Relaxed structures from a DFT study of Al(CH3)2Cl adsorbed on Al-terminated D023-ZrAl3(110)

They can include metastable forms and reference structures, such as a clean host or a free molecule. Learned potentials proposed many of the starting structures, and made any amorphous part.

A slab (Al67C2ClH6Zr18), relaxed in rev-vdW-DF2 with the first 48 atoms held:
94
Lattice="12.1265 0 0 -0.2084 12.1247 0 0 0 27.5" pbc="T T F"
Al 6.063 0 6
Al 0.993 1.01 6
Al 8.05 2.021 6
Al 2.979 3.031 6
Al 10.036 4.042 6
Al 4.966 5.052 6
Al -0.104 6.062 6
Al 6.952 7.073 6
Al 1.882 8.083 6
Al 8.938 9.094 6
Al 3.869 10.104 6
Al 10.925 11.114 6
Al 3.529 0.505 7.417
Zr 10.662 1.439 7.417
Zr 5.437 2.602 7.417
Al 0.444 3.537 7.417
Al 7.502 4.546 7.417
Zr 2.508 5.481 7.417
Zr 9.41 6.644 7.417
Al 4.416 7.579 7.417
Al 11.474 8.588 7.417
Zr 6.481 9.523 7.417
Zr 1.256 10.685 7.417
Al 8.389 11.62 7.417
Al 6.063 0 8.834
Al 0.993 1.01 8.834
Al 8.05 2.021 8.834
Al 2.979 3.031 8.834
Al 10.036 4.042 8.834
Al 4.966 5.052 8.834
Al -0.104 6.062 8.834
Al 6.952 7.073 8.834
Al 1.882 8.083 8.834
Al 8.938 9.094 8.834
Al 3.869 10.104 8.834
Al 10.925 11.114 8.834
Zr 3.451 0.581 10.25
Al 10.584 1.516 10.25
Al 5.515 2.525 10.25
Zr 0.522 3.46 10.25
Zr 7.423 4.623 10.25
Al 2.43 5.558 10.25
Al 9.488 6.567 10.25
Zr 4.495 7.502 10.25
Zr 11.396 8.665 10.25
Al 6.403 9.599 10.25
Al 1.334 10.608 10.25
Zr 8.467 11.543 10.25
Al 8.055 2.027 11.569
Al 10.046 4.049 11.618
Al 12.017 6.06 11.573
Al 1.88 8.09 11.583
Al 3.874 10.107 11.586
Al 5.853 12.122 11.582
Al 1.004 1.029 11.722
Al 2.959 3.011 11.723
Al 4.962 5.043 11.675
Al 8.949 9.102 11.709
Al 10.915 11.108 11.714
Al 6.932 7.045 11.752
Zr 10.647 1.454 13.046
Zr 5.444 2.58 13.039
Zr 2.497 5.496 13.047
Zr 6.49 9.527 13.05
Zr 1.275 10.688 13.048
Zr 9.442 6.646 13.078
Al 3.466 0.565 13.419
Al 0.464 3.502 13.421
Al 7.43 4.631 13.393
Al 4.526 7.492 13.407
Al 11.424 8.687 13.353
Al 8.443 11.581 13.365
Al 8.035 1.994 14.209
Al -0.048 6.101 14.201
Al 1.903 8.104 14.235
Al 3.889 10.089 14.24
Al 5.853 12.106 14.233
Al 9.979 3.982 14.377
Al 0.994 1.038 14.541
Al 2.953 3.015 14.541
Al 4.929 4.994 14.452
Al 8.93 9.16 14.498
Al 10.912 11.122 14.522
Al 6.996 7.141 14.816
Al 9.817 6.61 15.85
Cl 9.743 4.385 16.708
C 6.631 6.902 16.786
H 5.553 7.04 16.974
H 6.917 5.914 17.18
H 10.646 8.608 17.294
H 7.157 7.673 17.373
C 10.36 7.563 17.488
H 11.217 7.051 17.953
H 9.539 7.564 18.223

A slab (Al67C2ClH6Zr18), relaxed in rev-vdW-DF2 with the first 48 atoms held:
94
Lattice="12.1265 0 0 -0.2084 12.1247 0 0 0 27.5" pbc="T T F"
Al 6.063 0 6
Al 0.993 1.01 6
Al 8.05 2.021 6
Al 2.979 3.031 6
Al 10.036 4.042 6
Al 4.966 5.052 6
Al -0.104 6.062 6
Al 6.952 7.073 6
Al 1.882 8.083 6
Al 8.938 9.094 6
Al 3.869 10.104 6
Al 10.925 11.114 6
Al 3.529 0.505 7.417
Zr 10.662 1.439 7.417
Zr 5.437 2.602 7.417
Al 0.444 3.537 7.417
Al 7.502 4.546 7.417
Zr 2.508 5.481 7.417
Zr 9.41 6.644 7.417
Al 4.416 7.579 7.417
Al 11.474 8.588 7.417
Zr 6.481 9.523 7.417
Zr 1.256 10.685 7.417
Al 8.389 11.62 7.417
Al 6.063 0 8.834
Al 0.993 1.01 8.834
Al 8.05 2.021 8.834
Al 2.979 3.031 8.834
Al 10.036 4.042 8.834
Al 4.966 5.052 8.834
Al -0.104 6.062 8.834
Al 6.952 7.073 8.834
Al 1.882 8.083 8.834
Al 8.938 9.094 8.834
Al 3.869 10.104 8.834
Al 10.925 11.114 8.834
Zr 3.451 0.581 10.25
Al 10.584 1.516 10.25
Al 5.515 2.525 10.25
Zr 0.522 3.46 10.25
Zr 7.423 4.623 10.25
Al 2.43 5.558 10.25
Al 9.488 6.567 10.25
Zr 4.495 7.502 10.25
Zr 11.396 8.665 10.25
Al 6.403 9.599 10.25
Al 1.334 10.608 10.25
Zr 8.467 11.543 10.25
Al 6.074 0.007 11.562
Al 8.04 2.02 11.591
Al 10.034 4.042 11.588
Al -0.097 6.064 11.588
Al 1.88 8.083 11.587
Al 3.87 10.114 11.587
Al 0.98 1 11.67
Al 2.951 3.006 11.749
Al 4.976 5.058 11.704
Al 6.958 7.077 11.681
Al 8.96 9.112 11.721
Al 10.904 11.094 11.725
Zr 10.634 1.453 13.048
Zr 9.438 6.635 13.042
Zr 6.473 9.546 13.041
Zr 1.264 10.662 13.042
Zr 5.437 2.603 13.096
Zr 2.519 5.487 13.051
Al 3.416 0.603 13.401
Al 0.521 3.465 13.362
Al 7.424 4.645 13.35
Al 4.494 7.522 13.417
Al 11.422 8.64 13.406
Al 8.437 11.57 13.427
Al 8.065 2.047 14.236
Al 10.036 4.054 14.242
Al -0.078 6.045 14.244
Al 1.893 8.066 14.239
Al 3.86 10.101 14.235
Al 5.821 12.086 14.193
Al 0.932 0.963 14.44
Al 6.991 7.108 14.454
Al 8.963 9.108 14.539
Al 10.904 11.091 14.543
Al 4.939 5.097 14.598
Al 2.931 3.112 14.772
Al 5.587 2.586 15.879
C 2.49 2.833 16.731
H 1.412 3.031 16.857
Cl 5.578 4.784 16.866
H 2.695 1.821 17.113
H 5.586 0.433 17.324
H 3.023 3.555 17.37
C 5.786 1.501 17.509
H 6.816 1.582 17.896
H 5.103 1.847 18.3

A slab (Al67C2ClH6Zr18), relaxed in rev-vdW-DF2 with the first 48 atoms held:
94
Lattice="12.1265 0 0 -0.2084 12.1247 0 0 0 27.5" pbc="T T F"
Al 6.063 0 6
Al 0.993 1.01 6
Al 8.05 2.021 6
Al 2.979 3.031 6
Al 10.036 4.042 6
Al 4.966 5.052 6
Al -0.104 6.062 6
Al 6.952 7.073 6
Al 1.882 8.083 6
Al 8.938 9.094 6
Al 3.869 10.104 6
Al 10.925 11.114 6
Al 3.529 0.505 7.417
Zr 10.662 1.439 7.417
Zr 5.437 2.602 7.417
Al 0.444 3.537 7.417
Al 7.502 4.546 7.417
Zr 2.508 5.481 7.417
Zr 9.41 6.644 7.417
Al 4.416 7.579 7.417
Al 11.474 8.588 7.417
Zr 6.481 9.523 7.417
Zr 1.256 10.685 7.417
Al 8.389 11.62 7.417
Al 6.063 0 8.834
Al 0.993 1.01 8.834
Al 8.05 2.021 8.834
Al 2.979 3.031 8.834
Al 10.036 4.042 8.834
Al 4.966 5.052 8.834
Al -0.104 6.062 8.834
Al 6.952 7.073 8.834
Al 1.882 8.083 8.834
Al 8.938 9.094 8.834
Al 3.869 10.104 8.834
Al 10.925 11.114 8.834
Zr 3.451 0.581 10.25
Al 10.584 1.516 10.25
Al 5.515 2.525 10.25
Zr 0.522 3.46 10.25
Zr 7.423 4.623 10.25
Al 2.43 5.558 10.25
Al 9.488 6.567 10.25
Zr 4.495 7.502 10.25
Zr 11.396 8.665 10.25
Al 6.403 9.599 10.25
Al 1.334 10.608 10.25
Zr 8.467 11.543 10.25
Al 6.059 0.001 11.554
Al 8.054 2.016 11.584
Al 10.039 4.044 11.586
Al 12.016 6.06 11.582
Al 1.881 8.087 11.562
Al 3.874 10.105 11.645
Al 1.014 1.018 11.726
Al 2.961 3.008 11.723
Al 4.963 5.053 11.689
Al 6.935 7.062 11.712
Al 8.954 9.106 11.709
Al 10.921 11.102 11.717
Zr 10.665 1.455 13.044
Zr 5.449 2.594 13.049
Zr 2.485 5.483 13.036
Zr 6.481 9.55 13.046
Zr 9.4 6.65 13.066
Zr 1.273 10.664 13.056
Al 4.468 7.532 13.344
Al 3.5 0.519 13.439
Al 0.509 3.468 13.422
Al 11.41 8.648 13.395
Al 8.481 11.57 13.366
Al 7.411 4.641 13.475
Al 6.114 0.037 14.178
Al 8.066 2.037 14.231
Al 10.03 4.048 14.238
Al 12.002 6.054 14.234
Al 1.845 8.06 14.193
Al 1.022 1.006 14.546
Al 2.968 3.009 14.542
Al 4.919 5.05 14.472
Al 8.958 9.103 14.507
Al 3.86 10.052 14.46
Al 10.929 11.109 14.531
Al 6.952 7.13 14.638
Al 6.116 9.706 15.915
C 3.932 9.822 16.599
H 3.179 10.624 16.699
H 3.435 8.857 16.78
Cl 6.393 7.535 16.911
H 8.007 11.12 17.007
C 6.958 10.895 17.26
H 6.428 11.86 17.343
H 4.584 10.001 17.475
H 6.947 10.429 18.259

A slab (Al67C2ClH6Zr18), relaxed in rev-vdW-DF2 with the first 48 atoms held:
94
Lattice="12.1265 0 0 -0.2084 12.1247 0 0 0 27.5" pbc="T T F"
Al 6.063 0 6
Al 0.993 1.01 6
Al 8.05 2.021 6
Al 2.979 3.031 6
Al 10.036 4.042 6
Al 4.966 5.052 6
Al -0.104 6.062 6
Al 6.952 7.073 6
Al 1.882 8.083 6
Al 8.938 9.094 6
Al 3.869 10.104 6
Al 10.925 11.114 6
Al 3.529 0.505 7.417
Zr 10.662 1.439 7.417
Zr 5.437 2.602 7.417
Al 0.444 3.537 7.417
Al 7.502 4.546 7.417
Zr 2.508 5.481 7.417
Zr 9.41 6.644 7.417
Al 4.416 7.579 7.417
Al 11.474 8.588 7.417
Zr 6.481 9.523 7.417
Zr 1.256 10.685 7.417
Al 8.389 11.62 7.417
Al 6.063 0 8.834
Al 0.993 1.01 8.834
Al 8.05 2.021 8.834
Al 2.979 3.031 8.834
Al 10.036 4.042 8.834
Al 4.966 5.052 8.834
Al -0.104 6.062 8.834
Al 6.952 7.073 8.834
Al 1.882 8.083 8.834
Al 8.938 9.094 8.834
Al 3.869 10.104 8.834
Al 10.925 11.114 8.834
Zr 3.451 0.581 10.25
Al 10.584 1.516 10.25
Al 5.515 2.525 10.25
Zr 0.522 3.46 10.25
Zr 7.423 4.623 10.25
Al 2.43 5.558 10.25
Al 9.488 6.567 10.25
Zr 4.495 7.502 10.25
Zr 11.396 8.665 10.25
Al 6.403 9.599 10.25
Al 1.334 10.608 10.25
Zr 8.467 11.543 10.25
Al 6.061 0.001 11.564
Al 8.052 2.023 11.583
Al 10.033 4.038 11.582
Al 12.02 6.062 11.558
Al 1.88 8.084 11.627
Al 3.868 10.102 11.602
Al 1.011 1.017 11.715
Al 2.967 3.019 11.717
Al 4.974 5.072 11.722
Al 6.932 7.063 11.722
Al 8.951 9.106 11.716
Al 10.919 11.098 11.711
Zr 5.449 2.607 13.043
Zr 2.486 5.483 13.044
Zr 9.404 6.631 13.043
Zr 6.479 9.543 13.045
Zr 10.67 1.432 13.056
Zr 1.28 10.66 13.069
Al 3.494 0.559 13.361
Al 0.515 3.455 13.411
Al 7.423 4.623 13.437
Al 4.418 7.579 13.424
Al 11.429 8.613 13.359
Al 8.461 11.556 13.403
Al 6.109 0.028 14.2
Al 8.059 2.032 14.233
Al 10.025 4.028 14.231
Al 11.992 6.008 14.184
Al 1.83 8.023 14.415
Al 3.925 10.177 14.351
Al 1.011 1 14.531
Al 2.981 3.017 14.54
Al 4.95 5.089 14.54
Al 6.915 7.087 14.542
Al 8.956 9.097 14.535
Al 10.922 11.104 14.521
Al 1.444 10.142 15.975
H 2.255 7.091 16.501
C 1.615 7.988 16.576
Cl 3.684 10.525 16.69
H 0.599 7.647 16.831
H 2.032 8.506 17.456
H 11.48 10.397 17.511
C 0.395 10.762 17.535
H 0.354 11.862 17.581
H 0.848 10.406 18.475

A slab (Al67C2ClH6Zr18), relaxed in rev-vdW-DF2 with the first 48 atoms held:
94
Lattice="12.1265 0 0 -0.2084 12.1247 0 0 0 27.5" pbc="T T F"
Al 6.063 0 6
Al 0.993 1.01 6
Al 8.05 2.021 6
Al 2.979 3.031 6
Al 10.036 4.042 6
Al 4.966 5.052 6
Al -0.104 6.062 6
Al 6.952 7.073 6
Al 1.882 8.083 6
Al 8.938 9.094 6
Al 3.869 10.104 6
Al 10.925 11.114 6
Al 3.529 0.505 7.417
Zr 10.662 1.439 7.417
Zr 5.437 2.602 7.417
Al 0.444 3.537 7.417
Al 7.502 4.546 7.417
Zr 2.508 5.481 7.417
Zr 9.41 6.644 7.417
Al 4.416 7.579 7.417
Al 11.474 8.588 7.417
Zr 6.481 9.523 7.417
Zr 1.256 10.685 7.417
Al 8.389 11.62 7.417
Al 6.063 0 8.834
Al 0.993 1.01 8.834
Al 8.05 2.021 8.834
Al 2.979 3.031 8.834
Al 10.036 4.042 8.834
Al 4.966 5.052 8.834
Al -0.104 6.062 8.834
Al 6.952 7.073 8.834
Al 1.882 8.083 8.834
Al 8.938 9.094 8.834
Al 3.869 10.104 8.834
Al 10.925 11.114 8.834
Zr 3.451 0.581 10.25
Al 10.584 1.516 10.25
Al 5.515 2.525 10.25
Zr 0.522 3.46 10.25
Zr 7.423 4.623 10.25
Al 2.43 5.558 10.25
Al 9.488 6.567 10.25
Zr 4.495 7.502 10.25
Zr 11.396 8.665 10.25
Al 6.403 9.599 10.25
Al 1.334 10.608 10.25
Zr 8.467 11.543 10.25
Al 6.065 0.002 11.588
Al 8.048 2.026 11.588
Al 10.038 4.043 11.587
Al -0.099 6.063 11.588
Al 1.893 8.079 11.587
Al 3.872 10.107 11.583
Al 1.005 1.022 11.717
Al 2.971 3.023 11.712
Al 4.982 5.068 11.715
Al 6.931 7.058 11.745
Al 8.951 9.107 11.717
Al 10.912 11.1 11.721
Zr 10.646 1.451 13.046
Zr 9.426 6.639 13.036
Zr 6.476 9.544 13.041
Zr 1.269 10.668 13.047
Zr 5.435 2.611 13.058
Zr 2.523 5.479 13.063
Al 3.465 0.558 13.413
Al 0.497 3.475 13.407
Al 7.418 4.633 13.427
Al 4.497 7.507 13.416
Al 11.418 8.646 13.411
Al 8.454 11.563 13.422
Al 6.062 0.013 14.236
Al 8.043 2.031 14.242
Al 10.029 4.048 14.24
Al -0.096 6.06 14.236
Al 1.885 8.076 14.241
Al 3.877 10.099 14.237
Al 0.992 1.01 14.523
Al 2.946 2.998 14.506
Al 8.962 9.101 14.534
Al 10.921 11.106 14.536
Al 6.985 7.093 14.582
Al 4.958 5.028 14.711
H 3.787 8.166 16.923
Cl 4.887 4.807 17.073
Al 6.009 6.846 17.094
H 5.097 9.222 17.507
C 4.673 8.207 17.576
H 8.269 5.698 17.655
C 7.691 6.534 18.077
H 8.336 7.427 18.067
H 4.326 8.057 18.613
H 7.463 6.294 19.129
